First-principles data

At the HSEsol level, TiNb2O6 [Pmn2_1] shows a ΔHf of -2.9 eV/atom. According to r²SCAN, ScIr3B2 [P6/mmm] has a ΔHf of -0.7 eV/atom. At the r²SCAN level, LuInO3 [R-3] shows a ΔHf of -2.8 eV/atom. According to r2SCAN+U, double perovskite La2MgMnO6 has a ΔHf of -3.2 eV/atom. At the r2SCAN+rVV10 level, SrIn2P2 [P6_3/mmc] shows a ΔHf of -0.8 eV/atom. At the r2SCAN+rVV10 level, SrZnSe2 [P-4m2] shows a ΔHf of -1.3 eV/atom. At the r2SCAN+rVV10 level, Sc5Ge2Te2 [Cmce] shows a ΔHf of -1.1 eV/atom. At the r2SCAN+rVV10 level, β1-NdMg3 shows a ΔHf of -0.1 eV/atom. According to HSE06, Ba8Zr3Sb4O24 [I4/mmm] has a ΔHf of -2.7 eV/atom. According to r²SCAN, Ti4GeN3 [P6_3/mmc] has a ΔHf of -1.6 eV/atom. According to r2SCAN+rVV10, Cs2SnSb2S6 [P-3] has a ΔHf of -0.8 eV/atom. At the r²SCAN level, NiOsO4 [Cmmm] shows a ΔHf of -1.2 eV/atom. According to r²SCAN, α-Ti [P63/mmc] has a ΔHf of 0.0 eV/atom. According to PBE0, Y3GaO6 [Cmc2_1] has a ΔHf of -3.3 eV/atom. At the r²SCAN level, FeCo8 [I4/mmm] shows a ΔHf of 0.0 eV/atom. At the r²SCAN level, Ti2NbAl [Cmcm] shows a ΔHf of -0.3 eV/atom.